First-principles data

Task: estimate the r2SCAN molecular dynamics result for one impact of a neutral 50 eV Ar atom on chlorinated monoclinic-phase HfO2(-111), 2.3 nm⁻² terminal Cl plus 6.9 nm⁻² bridging Cl (incident along the normal, aimed at a point 0.1 Å from the highest Hf atom, on a line that passes 0.10 Å from Hf at the top and 1.27 Å from O 1.5 Å below the top, slab at 0 K, depths below the host's highest atom, negative above it) (remark: one trajectory, not a mean).
Answer: gain in potential energy (at 0.8 fs) -0.03 eV, gain in potential energy (at 5 fs) 0.04 eV, gain in potential energy (at 9.2 fs) 0.61 eV, gain in potential energy (at 13.4 fs) 2.75 eV, gain in potential energy (at 17.8 fs) 7.19 eV and gain in potential energy (at 22.7 fs) 23.75 eV